Computed values

NbCuSe2 (P6_3mc, hexagonal) by r²SCAN+rVV10 → crystallographic density Dx 6.97 g/cm³, energy relative to competing phases 146 meV atom⁻¹, crystal binding energy relative to isolated atoms 4.68 eV atom⁻¹
ZnCu2GeTe2S2 (P1, triclinic) by r²SCAN+rVV10 → crystallographic density Dx 5.46 g/cm³, energy relative to competing phases 54 meV atom⁻¹, crystal binding energy relative to isolated atoms 3.48 eV atom⁻¹
NaLi11Cu6Sn5Ge (P3m1) by r2SCAN → crystallographic density Dx 5.18 g/cm³, energy relative to competing phases 26 meV atom⁻¹, crystal binding energy relative to isolated atoms 2.88 eV atom⁻¹, N(EF) 0.27 per eV per atom
ScRhZrRuTe2 (R3m) by PBEsol → crystallographic density Dx 8.15 g/cm³, energy relative to competing phases 9 meV atom⁻¹
VMn8Si15O40 (P-1, triclinic) by r²SCAN+U → crystallographic density Dx 4.09 g/cm³, energy relative to competing phases 69 meV atom⁻¹
W4SiB4H (Imm2, orthorhombic) by r2SCAN → crystallographic density Dx 13.64 g/cm³, crystal binding energy relative to isolated atoms 6.44 eV atom⁻¹, N(EF) 0.31 per eV per atom
Be2La2SiO7 (C2/c, monoclinic) by r2SCAN → crystallographic density Dx 5.25 g/cm³, crystal binding energy relative to isolated atoms 6.71 eV atom⁻¹
Ca2(O2)(OH)2 (C2/m) by r2SCAN → crystallographic density Dx 2.62 g/cm³, crystal binding energy relative to isolated atoms 4.58 eV atom⁻¹